SrTa2S4O2 [C2, no. 5]
functional: r2SCAN+D3(BJ)
remark: doubtful: it includes the strain energy of another functional's geometry
energy of mixing from SrTa2O6 and SrTa2S6 in the P-31m structure: -8.342 meV/atom